Computed values

| crystal | system | functional | remark | result |
|---|---|---|---|---|
| the reaction AlH2(dmap)* → AlH(dmap)* + H* on Al/Ni-terminated NiAl(110) | dmap: 1-dimethylamino-2-propoxide | RPBE//rev-vdW-DF2 | this method puts whole depositions too far uphill | reaction energy (each species adsorbed separately) -0.25 eV |
| α-cristobalite SiO₂(101) surface with 4.9 single silanols/nm² | etch step (*O)3SiBr + HCl(g) → (*O)3SiCl + HBr(g) (HCl replacing Br), cell area 1.63 nm² | transition-state theory on HSE06-D3(BJ)//r2SCAN+rVV10 with a ωB97M-V cluster correction | r2SCAN+rVV10 missed its lab check on barriers | log10 of the rate of crossing the barrier in s⁻¹ (from the gas at 1 Torr, per free site, 25 °C) -27.3; log10 of the rate of crossing the barrier in s⁻¹ (from the gas at 1 Torr, per free site, 250 °C) -14.6; log10 of the rate of crossing the barrier in s⁻¹ (from the gas at 1 Torr, per free site, 600 °C) -7.7; log10 of the rate constant of crossing the barrier in s⁻¹ (from the adsorbed state, 25 °C) -24.5; log10 of the rate constant of crossing the barrier in s⁻¹ (from the adsorbed state, 250 °C) -8.6; log10 of the rate constant of crossing the barrier in s⁻¹ (from the adsorbed state, 600 °C) -0.2 |